PtPdGeSi(100) [Pmn2₁], 3.6 Å film by PBEsol → DOS near EF (about ±0.2 eV) 0.583 states/eV per atom
NbW3S3Se5 [Pm] by PBE+D3(BJ) → mean separation ⟨d⟩ between tungsten and its 6 closest neighbors 2.492 Å
GaAlP2 [R3m], (11-20) surface, 5.8 Å film by SevenNet-l3i5+D3(BJ) (machine-learned potential) → surface energy σ 1.14 J/m^2
Si₂CGe [R3m] by PW91 → DOS near EF (about ±0.2 eV) 0.090 states/eV per atom